DFT results

Q: What does transition-state theory on r2SCAN+rVV10 give for the reaction [C2H3O2]* + CoCp(CO)2 → [C2H3O2]Co(C5H5)(CO)* + CO (CoCp(CO)2 = dicarbonyl(cyclopentadienyl)cobalt) at a full inhibitor layer of acetic acid (bound by AcOH + OH* → C2H3O2* + H2O; 3.4 per nm²) on amorphous SiO2 with 4.1×10¹⁴ OH/cm² (1.45 nm² slab cell, gas phase at 10 Pa) (remark: not checked against measurements; an unconfirmed saddle; one patch of a glass that a learned potential made; the slab has a lower form; with estimated vibrations)?
A: The activation energy for reaction out of the adsorbed state from the Arrhenius equation at 250 °C is 1.86 eV, the log10(ν / s⁻¹) of the reaction out of the adsorbed state at 250 °C is 12.8, the log10[k(250 °C)/s⁻¹] for the adsorbed precursor state reacting is -5.2, the base-10 logarithm of the reverse rate coefficient in s⁻¹ at 250 °C is 12.3 and the log10 of the reaction probability per surface collision at 250 °C is -17.8.

Q: What does transition-state theory on optB88-vdW//r2SCAN+rVV10 give for the reaction RuCpEt(CO)2 → Ru(C5H5)(CO)2* + Et* (RuCpEt(CO)2 = dicarbonyl(cyclopentadienyl)(ethyl)ruthenium) at a full inhibitor layer of butanethiol (bound by BuSH → C4H9S* + ½ H2; 5.6 per nm²) on clean (100) surface of TiN (1.78 nm² slab cell, gas phase at 10 Pa) (remark: not checked against measurements; from a constrained structure, not a true saddle; its electronic state is in doubt; the reference layer relaxed to a lower form; with estimated vibrations)?
A: The log10[k(250 °C)/s⁻¹] for the adsorbed precursor state reacting is -40.3.